- PbCdS2 (space group P1), neutral Pb vacancy (site 3 of 3), 24-atom cell, from the pure elements: PBEsol defect formation enthalpy ΔHf 2.1 eV
- Ag3AsS4 (silver thioarsenate) (space group Pmn2_1), Ga atom occupying an Ag lattice site (site 1 of 2), substituted fraction x = 1/12: r²SCAN cell parameter a 8.247 Å, lattice constant b 6.838 Å, lattice constant c 6.447 Å, mean dopant–neighbour distance over the 4 closest atoms 2.294 Å, per-atom volume change ΔV/V0 0.468 %
- ordered LaPtSi1.5Ge0.5 (space group Amm2): PBEsol formation enthalpy -1.1 eV atom⁻¹
- CsCl-type ruthenium aluminide: rev-vdW-DF2 DOS near EF (about ±0.4 eV) 0.764 states/eV per atom
- (100)-oriented RuSbAs surface (space group P2_1/c), t_film = 10.8 Å: HSE06 calculated energy gap 0.0 eV
- K2P3 (space group Fddd), Sr substituting for K (8-fold site), 1 in 16: PBEsol ΔE_sub -0.3 eV
- (001)-oriented RbSrCl3 surface (space group Pnma), t_film = 11.4 Å: HSE06 E_vac − E_VBM 7.7 eV
- Ge10Si5C (space group P1), neutral Ge-site vacancy (site 10 of 10), cell size N_atoms = 32: HSE06 (remark: doubtful: the average over energy may be far from the value at the Fermi level itself, and can even change the other way) DOS near EF (about ±0.4 eV) 0.053 states/eV per atom
- BaLaAgS3 (space group Cmcm), Cl atom occupying a S lattice site (5-fold site), substituted fraction x = 1/18: r²SCAN cell parameter a 4.254 Å, lattice constant b 13.85 Å, lattice constant c 10.81 Å, avg. dopant–NN distance 2.760 Å, per-atom volume change ΔV/V0 0.360 %
- LaAg3Zn2 (space group P6/mmm), neutral La antisite on the Ag site, vs. pure elements, 36 atoms/cell: r²SCAN defect formation enthalpy ΔHf 0.8 eV
- La3Y6In9Bi2Te16 (space group P1), far pair: TM (remark: doubtful: it includes the strain energy of another functional's geometry) pairwise interaction energy ΔE_int (positive = repulsive) 0.149 eV
- ordered SrAu2In0.5Ga1.5 (space group P-4m2), neutral Au self-interstitial, vs. pure elements, 30 atoms/cell: r²SCAN defect formation enthalpy ΔHf 0.8 eV
- Zr5In3 (space group P6_3/mcm), neutral In antisite on the Zr site (8-fold site), cell size N_atoms = 32: r²SCAN average outward relaxation of the first-neighbor shell around the defect 0.016 Å, max. displacement of host atoms 0.031 Å
- Mo3S2Se4 (space group Cm), 2D form, 1 layer thick: LDA (remark: doubtful) E_vac − E_VBM 5.6 eV
- CuAl5 (space group P-6m2), neutral Al vacancy (site 3 of 3), 24-atom cell: GAM DOS near EF (about ±0.4 eV) 0.384 states/eV per atom
- Sc2Al (space group P6_3/mmc), In atom occupying an Al lattice site, 16.7% In doping: r²SCAN cell parameter a 4.916 Å, lattice constant c 6.195 Å, mean dopant–neighbour distance over the 11 closest atoms 3.142 Å, per-atom volume change ΔV/V0 1.435 %
- SnBiSbTe4 (space group P2/m), sheet, 1 layer: r2SCAN+rVV10 CBM effective mass 0.12 m0
- AcOBr (space group P4/nmm), (100) surface, 8.5 Å film: r2SCAN+D3(BJ)-ATM calculated Eg (direct) 4.517 eV
- ordered W0.5Mo0.5S2, neutral S antisite on the Mo site in a sheet, vs. pure elements, 24 atoms/cell: PBEsol defect formation enthalpy ΔHf 6.1 eV
- PtTeSe4 (space group P-1): rVV10 volume 26 A^3/atom
- pyrite-type SiN2, Nb atom occupying a Si lattice site, substituted fraction x = 1/16: r²SCAN (remark: doubtful) largest single-site spin moment (m_max) 0.531 Bohr magnetons
- (101)-oriented Ti2Ni surface (space group I4/mcm), t_film = 13.2 Å: r²SCAN electron work function 3.8 eV
- MoReS3Te (space group Pm): r2SCAN+D3(BJ) cell parameter a 5.593 Å, lattice constant b 3.219 Å, lattice constant c 6.741 Å, ρ_calc 7.140 g/cm3, mean nearest-neighbour distance 2.447 Å, conventional-cell β 104.2 deg
- VPt (space group P4/mmm), (101) surface, 15.4 Å film: PBEsol γ_surf 2.5 J/m²
- NaRhSe2 (space group R-3m), neutral Rh-on-Se antisite, 28-atom cell: r²SCAN M_tot per cell 1 Bohr magnetons, largest single-site spin moment (m_max) 0.711 Bohr magnetons
- (010)-oriented Mn2ZrWO8 surface (space group Cmmm), t_film = 7.0 Å: HSEsol (remark: not the ground state) E_vac − E_VBM 8.0 eV
- (100)-oriented EuGa4 surface (space group I4/mmm), t_film = 4.3 Å: r²SCAN DOS near EF (about ±0.2 eV) 0.895 states/eV per atom, spin polarization near the Fermi level 51.19 %, largest single-site spin moment (m_max) 6.978 Bohr magnetons
- CuMnBiSe3 (space group P21/m), (001) surface, 16.5 Å film: r2SCAN+rVV10 (remark: not the ground state; doubtful: it includes the strain energy of another functional's geometry) γ_surf 0.7 J/m²
- NbPd5Ag2 (space group I4/mmm): vdW-DF3-opt2 DOS near EF (about ±0.4 eV) 0.490 states/eV per atom
- Ca3RhZn3 (space group P-1), Zr atom occupying a Ca lattice site (8-fold site), substituted fraction x = 1/12: HSE06 DOS near EF (about ±0.4 eV) 0.487 states/eV per atom
- Mg6Ir2Rh (space group P-3m1): r²SCAN volume 16 A^3/atom
- (100)-oriented Ba2SnBi2 surface (space group P4/mbm), t_film = 16.8 Å: LDA (remark: doubtful: it includes the strain energy of another functional's geometry) γ_surf 0.5 J/m²